Calculated properties

optB86b-vdW predicts that As4BrKO6 (No. 191) has a calculated largest gap near E_F of 2.995 eV and a calculated HOMO-LUMO gap of 2.995 eV.
r2SCAN+rVV10 predicts that the AlF6NaTl2 (110) surface (No. 225) (5.9 Å thick film) has an ionization potential of 7.14 eV.
HSE06 predicts that the scheelite europium orthovanadate (001) surface (5.7 Å thick film) has a net magnetic moment μ of 1.00 μB per atom.
r2SCAN+rVV10 predicts that a neutral Se vacancy defect (VSe) (site 1 of 2) in NbS3SeW (No. 156) (supercell size: 48 atoms, reference: pure elements) (remark: doubtful: the cells may differ in a second way, such as a distortion that only some of them made, so their differences needn't come from the stated change) has a formation energy of 3.32 eV.
mBEEF gives Fe on the Os site (FeOs) in osmium tetrabromide (No. 65) (1 of 6 replaced) a calculated HOMO-LUMO gap of 0.000 eV.
MS2 predicts that fluorite-type In2Pt has a D(E) averaged from about 0.4 eV below to about 0.4 eV above E_F of 0.372 states/eV per atom.
r2SCAN gives Ru6TaTi4W (No. 44) a mass per unit volume of 10.95 g/cm3, a mean NN distance of 2.640 Å, a lattice parameter a of 4.338 Å, a b lattice parameter of 6.236 Å, a unit-cell edge length c of 13.04 Å and a Ta–neighbour distance averaged over the 8 closest atoms of 2.667 Å.
r2SCAN predicts that Pb on the Pt site (PbPt) in platinum ditelluride (No. 164) (1 of 9 replaced) (remark: doubtful) has a substitution energy E_sub of 1.68 eV.
PET-OMat-S (machine-learned potential) predicts that a neutral Cs-on-K antisite defect (CsK) in CsKMg2Sb2 (No. 99) (supercell size: 24 atoms, reference: pure elements) has a formation energy of -0.03 eV.
PBEsol0 predicts that Li8Na7PbS8 (No. 8) (pair in the middle configuration) (remark: doubtful) has a calculated largest gap near E_F of 2.228 eV.
LDA predicts that BiInMg2 (No. 59) (remark: doubtful: it includes the strain energy of another functional's geometry) has a formation energy from the elements of -0.11 eV per atom.
r2SCAN+rVV10 gives Nb on the W site (NbW) in F8OW2 (No. 12) (1 of 6 replaced) a lattice parameter a of 5.834 Å, a b lattice parameter of 8.717 Å, a unit-cell edge length c of 6.536 Å, an avg. dopant–NN distance (6 neighbors) of 1.960 Å and a ΔV/V (per-atom volumes) of -0.178 %.
r2SCAN gives CrPS3Te (No. 12) a CBM effective mass of 0.61 m0.
HSE06 gives the HfPV2 (100) surface (No. 63) (6.7 Å thick film) a calculated band gap of 0.00 eV.
r2SCAN+D3(BJ) predicts that Te3As4 (C2/m) has a D(E) averaged from about 0.4 eV below to about 0.4 eV above E_F of 0.189 states/eV per atom.
PBEsol gives the CMoV (11-20) surface (No. 156) (4.4 Å thick film) a D(E) averaged from about 0.2 eV below to about 0.2 eV above E_F of 1.185 states/eV per atom.
HSE06 predicts that the AgS3ScSn (010) surface (No. 63) (20.5 Å thick film) has a conduction band minimum below the vacuum level of 3.98 eV.
MACE-MPA-0 (machine-learned potential) gives CoFe3Mn (No. 8) a formation energy from the elements of 0.04 eV per atom.
TASK predicts that a neutral I vacancy (site 2 of 2) in InGeI3 (Cmcm) (30-atom cell) (remark: doubtful) has a net spin magnetisation per cell of 1 μ_B.
PET-OMAD-S (machine-learned potential) gives Cl on the Se site (ClSe) (site 1 of 5) in Se5TaTe3W3 (No. 156) (1 of 15 replaced) (remark: doubtful: it includes the strain energy of another functional's geometry) a substitution energy E_sub of 0.59 eV.
HSE06 gives a neutral B vacancy in a sheet of B2S2O9 (52-atom cell) (remark: doubtful) an ionization potential of 9.55 eV.
r2SCAN predicts that Si on the As site (SiAs) in Al2AsP (No. 115) (1 of 8 replaced) has a lattice parameter a of 3.923 Å, a unit-cell edge length c of 11.27 Å, an avg. dopant–NN distance (4 neighbors) of 2.448 Å and a ΔV/V (per-atom volumes) of 0.186 %.
PBEsol gives a neutral interstitial O atom (O_i) in GaN6Sc3Y2 (No. 12) (supercell size: 36 atoms, reference: pure elements) (remark: doubtful: it relaxed to a cell whose proportions differ from the given one's by over 8%) a formation energy of -0.58 eV.
PBEsol gives the AlLa2O6Ru (11-20) surface (No. 148) (8.3 Å thick film) a D(E) averaged from about 0.2 eV below to about 0.2 eV above E_F of 0.423 states/eV per atom, a spin polarization near E_F of -92.98 % and a largest atomic spin magnetic moment of 0.599 μ_B.
r2SCAN predicts that Ti6Ir5 (Cmmm) has a D(E) averaged from about 0.4 eV below to about 0.4 eV above E_F of 0.817 states/eV per atom.
r2SCAN predicts that a neutral Ge vacancy defect (VGe) (site 1 of 5) in Ge7Se7SnTe (No. 25) (supercell size: 32 atoms, reference: pure elements) (remark: doubtful: the cells may differ in a second way, such as a distortion that only some of them made, so their differences needn't come from the stated change) has a formation energy of 0.05 eV.
HSE06 predicts that a neutral interstitial Cu atom (Cu_i) in F2K2O5P2 (No. 15) (44-atom supercell) has a calculated largest gap near E_F of 4.119 eV and a calculated HOMO-LUMO gap of 0.000 eV.
PET-OMat-S (machine-learned potential) gives CsS3V (No. 2) an average volume per atom of 29.3 Å³ per atom.
r2SCAN gives a neutral Rh interstitial in RhIn5 (I4/mcm) (24-atom cell) a D(E) averaged from about 0.4 eV below to about 0.4 eV above E_F of 0.349 states/eV per atom.
r2SCAN+rVV10 predicts that Te on the Br site (TeBr) (site 2 of 2) in Br6FeZr (No. 12) (1 of 24 replaced) (remark: doubtful: it includes the strain energy of another functional's geometry) has a substitution energy E_sub of 2.60 eV.
r2SCAN+D3(BJ)-ATM predicts that a neutral Se vacancy defect (VSe) (next to 3 K, 1 Sr and 2 Th) in K2Se4SrTh (No. 10) (supercell size: 32 atoms, reference: pure elements) has a formation energy of 5.22 eV.
WC predicts that Sr on the Ba site (SrBa) in Ag2BaSb2 (No. 67) (1 of 6 replaced) (remark: doubtful: it includes the strain energy of another functional's geometry) has a substitution energy E_sub of 0.41 eV.